First-principles data

compound, space group, method, electron occupation of the 5d subshell per hafnium atom, band center ε_5d − E_F of occupied Hf states [eV], electron occupation of the 5d subshell per gold atom, band center ε_5d − E_F of occupied Au states [eV], electron occupation of the 4s subshell per arsenic atom, band center ε_4s − E_F of occupied As states [eV]
Hf6AuAs2, P-62m, DFT (r2SCAN), 3.1, -2.10, 9.2, -6.28, 1.5, -12.08